Calculated properties

We ran DFT (r2SCAN) on fcc Cu Σ11 (113)[1-10] symmetric tilt grain boundary containing Mn solute (area per solute atom of 0.85 nm²) (remark: not checked against measurements) and found that its free-surface segregation energy from a substitutional site in bulk Cu (negative if bound) (solute at its most stable site on either fracture surface) is -0.16 eV.